Fm-3m CaF2(111)/Cm ScAl3N4(010) [wurtzite (11-20)]; r2SCAN+rVV10 with HSE06 band edges; ΔEv (CaF2 relative to ScAl3N4) -4.38 eV; ΔEc (CaF2 relative to ScAl3N4) 0.0737 eV
I4/mmm Ba4Sb2O(001) on Pnma GeSe(001); r2SCAN+rVV10 with HSE06 band edges; ΔEv (Ba4Sb2O relative to GeSe) 0.506 eV; ΔEc (Ba4Sb2O relative to GeSe) 0.130 eV
Pnma GeS(001)/P-6m2 InSe(0001); r2SCAN+rVV10 with HSE06 band edges; ΔEv (GeS relative to InSe) 0.581 eV; ΔEc (GeS relative to InSe) 1.17 eV
I-42d ZnSnP2(100)/I4/mmm Sr4As2O(001); r2SCAN+rVV10 with HSE06 band edges; ΔEv (ZnSnP2 relative to Sr4As2O) 0.136 eV; ΔEc (ZnSnP2 relative to Sr4As2O) 0.105 eV
R-3c InF3(01-12)/Pca21 Bi2MoO6(120); r2SCAN+rVV10 with HSE06 band edges; ΔEv (InF3 relative to Bi2MoO6) -3.39 eV; ΔEc (InF3 relative to Bi2MoO6) -0.00174 eV
P-6m2 GaSe(0001)/P41212 SiO2(101); r2SCAN+rVV10 with HSE06 band edges; ΔEv (GaSe relative to SiO2) 3.50 eV; ΔEc (GaSe relative to SiO2) -2.28 eV
F-43m ZnS(110)/Pnma Sb2S3(101), lattice match 2; r2SCAN+rVV10 with HSE06 band edges; ΔEv (ZnS relative to Sb2S3) 0.0960 eV; ΔEc (ZnS relative to Sb2S3) 1.72 eV
Fm-3m NaBr(100)/Fd-3m ZnAl2O4(100); r2SCAN+rVV10 with HSE06 band edges; ΔEv (NaBr relative to ZnAl2O4) 0.918 eV; ΔEc (NaBr relative to ZnAl2O4) 0.216 eV
Pbcn BiVO4(010)/P63mc ZnO(10-10); r2SCAN+rVV10 with HSE06 band edges; ΔEv (BiVO4 relative to ZnO) -0.680 eV; ΔEc (BiVO4 relative to ZnO) 0.348 eV
P42/nmc ZrO2(100) on Pca21 HfO2(110), fit 2; r2SCAN+rVV10 with HSE06 band edges; ΔEv (ZrO2 relative to HfO2) -0.162 eV; ΔEc (ZrO2 relative to HfO2) -0.510 eV
Fm-3m PbF2(111)/P-3m1 PtS2(0001); r2SCAN+rVV10 with HSE06 band edges; ΔEv (PbF2 relative to PtS2) -1.53 eV; ΔEc (PbF2 relative to PtS2) 2.70 eV
P63/mmc BaAgSb(0001)/P3121 AlPO4(0001); r2SCAN+rVV10 with HSE06 band edges; ΔEv (BaAgSb relative to AlPO4) 5.49 eV; ΔEc (BaAgSb relative to AlPO4) -1.99 eV
P-3m1 MgCl2(0001)/P63/mmc GaS(0001); r2SCAN+rVV10 with HSE06 band edges; ΔEv (MgCl2 relative to GaS) -2.90 eV; ΔEc (MgCl2 relative to GaS) 1.83 eV
P-3m1 SnS2(0001)/Fm-3m ZrO2(111), lattice match 2; r2SCAN+rVV10 with HSE06 band edges; ΔEv (SnS2 relative to ZrO2) 0.636 eV; ΔEc (SnS2 relative to ZrO2) -2.08 eV
Fm-3m K2S(111)/R-3c LaAlO3(0001); r2SCAN+rVV10 with HSE06 band edges; ΔEv (K2S relative to LaAlO3) 2.41 eV; ΔEc (K2S relative to LaAlO3) 0.522 eV
Pnma SnS(100)/Pnma CsPbBr3(010); r2SCAN+rVV10 with HSE06 band edges; ΔEv (SnS relative to CsPbBr3) 0.283 eV; ΔEc (SnS relative to CsPbBr3) -0.155 eV
P-31m SrSb2O6(11-20)/P312 SrGeTeO6(11-20); r2SCAN+rVV10 with HSE06 band edges; ΔEv (SrSb2O6 relative to SrGeTeO6) 0.102 eV; ΔEc (SrSb2O6 relative to SrGeTeO6) -0.290 eV
Fm-3m LiCl(100)/R-3m KPrO2(10-14); r2SCAN+rVV10 with HSE06 band edges (remark: 4f levels left out); ΔEv (LiCl relative to KPrO2) -0.917 eV; ΔEc (LiCl relative to KPrO2) 1.95 eV
Fm-3m KCl(100)/F-43m ZnTe(110), lattice match 2; r2SCAN+rVV10 with HSE06 band edges; ΔEv (KCl relative to ZnTe) -2.94 eV; ΔEc (KCl relative to ZnTe) 1.62 eV
Fm-3m PbTe(100)/I4/mmm Rb2CaH4(001), lattice match 2; r2SCAN+rVV10 with HSE06 band edges; ΔEv (PbTe relative to Rb2CaH4) 1.48 eV; ΔEc (PbTe relative to Rb2CaH4) -2.57 eV
Pnma Ca2Si(001)/Pnma Ca2Ge(001); r2SCAN+rVV10 with HSE06 band edges; ΔEv (Ca2Si relative to Ca2Ge) -0.110 eV; ΔEc (Ca2Si relative to Ca2Ge) -0.128 eV
Fm-3m LiBr(100)/R-3m Ba2NF(10-14); r2SCAN+rVV10 with HSE06 band edges; ΔEv (LiBr relative to Ba2NF) -2.38 eV; ΔEc (LiBr relative to Ba2NF) 1.92 eV
4H SiC(11-20)/Cm AlGa3N4(010) [wurtzite (11-20)]; r2SCAN+rVV10 with HSE06 band edges; ΔEv (SiC relative to AlGa3N4) 1.13 eV; ΔEc (SiC relative to AlGa3N4) 0.541 eV
I-42d AgGaTe2(110)/I-42d CuInTe2(110); r2SCAN+rVV10 with HSE06 band edges; ΔEv (AgGaTe2 relative to CuInTe2) -0.121 eV; ΔEc (AgGaTe2 relative to CuInTe2) 0.106 eV